clean h-La₂O₃(0001) surface, F atom (in F5Mo; bonded to Mo; one of 2 alike) of reacted MoF6 (split into F5MoO (with O from the slab, on La) and F (on La)), coverage 0.83 × 10¹⁴ cm⁻²; r2SCAN ΔSCF on r2SCAN+rVV10 geometries (remark: its lab check passed, but had no case like this; other products may be lower; a little less sure, as it converged slowly); EB(F 1s) (adsorbate-free surface E_vac = 0, calibrated to one experimental line) 690.39 eV
bare Si₀.₅Ge₀.₅(100) in the p(2×2) buckled-dimer reconstruction, F atom (bonded to Si of the surface; one of 2 alike) of reacted F2 (split into 2 × F (on Si)), coverage 0.82 × 10¹⁴ cm⁻²; HSE06 ΔSCF on r2SCAN+rVV10 geometries (remark: one random arrangement of the alloy; other products may be lower); EB(F 1s) (adsorbate-free surface E_vac = 0, calibrated to one experimental line) 689.93 eV
fluorinated m-HfO₂(001) with 7.6 bridging F/nm², F atom (in F5Mo; bonded to Mo, and to Hf of the surface) of reacted MoF6 (split into F5Mo (on Hf and O) and F (on Hf)), coverage 0.95 × 10¹⁴ cm⁻²; PBEsol ΔSCF on r2SCAN+rVV10 geometries (remark: its lab check passed, but had no case like this; one of several forms of this termination; the surface is metastable, as it has a lower form; other products may be lower); EB(F 1s) (adsorbate-free surface E_vac = 0, calibrated to one experimental line) 691.63 eV